| Crystal | System | Method | Remark | ΔVL on adsorption with respect to the adsorbate-free substrate [eV] |
|---|---|---|---|---|
| bare monoclinic HfO2(001) | intact adsorbed B2H6, coverage 0.95 per nm² | r2SCAN on r2SCAN+rVV10 geometries | the surface is metastable, as it has a lower form; at best metastable, as a reacted form is lower; a bond of the surface opens | -0.35 |